- Ru (space group P63/mmc), cleavage through a sheet of Co on Ru sites in the (0001) plane, 5.26 Co per nm² or 1 per 3 primitive cells of the plane, neutral cell, cut between atomic planes 2.13 Å apart: r2SCAN+rVV10 on r2SCAN geometries (remark: not checked against measurements) change in unrelaxed cleavage energy per Co atom with respect to the pristine crystal -0.51 eV, σ_max of the rigid traction–separation curve (estimated at the r²SCAN peak position) 39.4 GPa, estimated change in peak cohesive stress (σ_max − σ_max,pure)/σ_max,pure at the r2SCAN peak-traction opening -6.2 %